PBEsol predicts that TaNb3AsBi3 in Pmm2 (-2.4% uniaxial strain along [010]) has a wavenumber of the lowest-lying optical phonon at the Brillouin zone centre (negative if imaginary) of 39.25 cm^-1.
PBEsol gives HgCdZn2S3Se in Amm2, #38 ((100)-plane biaxial strain: +2.25%) a wavenumber of the lowest-lying optical phonon at the Brillouin zone centre (negative if imaginary) of 31.55 cm^-1.